First-principles data

Ru diffusion along the coincidence interface of Cu(111) with two sheets of graphene, matched at 12:13 surface cells, rotated by 16.1°, graphene strained by -1.5% and -1.5% by RPBE+D4 (remark: the same calculation in r2SCAN missed its lab check; an idealized interface; its electronic state is unsure; its dispersion energy is unsure) → energy barrier for Ru interstitial or interstitialcy migration along [-101] 0.97 eV, energy barrier for Ru interstitial or interstitialcy migration along [1-21] 0.97 eV